## HfNbIr2O8 (space group C2/m)
DFT (PBE) results
volume: 11.7 Å³ per atom

## MoAsBr (space group R3m), at 1 GPa
PBEsol0 results
calculated band gap: 1.53 eV